TaWS4 (space group No. 164), N_{S} defect (site 4 of 4), on 1 of 24 sublattice sites by vdW-DF-C09 (remark: doubtful: it includes the strain energy of another functional's geometry) → ΔE_sub 1.0 eV
Ge3Si7 (space group Cm), C substituting for Ge (site 2 of 2), 1 in 9 by PBE → ΔE_sub 1.2 eV